{"compound": "clean (0001) surface of ruthenium", "system": "reaction CoCp(CO)2 → C7H4CoO2* + H* (by C-H scission; CoCp(CO)2 = dicarbonyl(cyclopentadienyl)cobalt) at a full inhibitor layer of butanethiol (bound by BuSH → C4H9S* + ½ H2; 5.7 per nm²), 1.57 nm² of surface per supercell", "method": "r2SCAN+rVV10", "remark": "not checked against measurements; the inhibitors move aside, over an unknown barrier", "energy of the adsorbed products relative to the separated reactants [eV]": 1.80}
{"compound": "methylated amorphous SiO2 with 2.8 Si-CH3/nm² and 1.4 OH/nm² (model of SiOCH)", "system": "reaction O-H* + HfCp2Cl2 → O-Hf(C5H5)Cl2* + CpH (HfCp2Cl2 = dichlorobis(cyclopentadienyl)hafnium), 1.45 nm² of surface per supercell", "method": "rev-vdW-DF2//r2SCAN+rVV10", "remark": "not checked against measurements; one patch of a glass that a learned potential made; the slab may have a lower form", "energy of the adsorbed products relative to the separated reactants [eV]": -0.79, "reaction energy including product desorption, relative to the separated reactants [eV]": -0.48, "reaction energy from the separated reactants to the separated products, with the surface annealed [eV]": -0.60, "E_des of the gaseous product [eV]": 0.31}
{"compound": "surface reaction SiH2I2_ads → SiHI2_ads + H_ads on single-crystal Mo(111)", "method": "optB88-vdW//rev-vdW-DF2", "remark": "not checked against measurements", "ΔE_rxn (species adsorbed separately) [eV]": -2.17}
{"compound": "elementary step cyclo[CH(O)CHCH2CH2CHCH]* → cyclo[CH(O)CHCH2CHCHCH]* + H* on the Ir(111) surface", "method": "r2SCAN+rVV10//rev-vdW-DF2", "remark": "not checked against measurements", "ΔE_rxn (species adsorbed separately) [eV]": -0.79}